Calculated properties

Q: What does PBEsol+SOC give for C₁₀H₈Cl₂CuI₂N₂ (space group P1̄, #2)?
A: The largest atomic spin magnetic moment is 0.499 μ_B and the highest atom-resolved orbital moment mL in absolute value is 0.030 μ_B.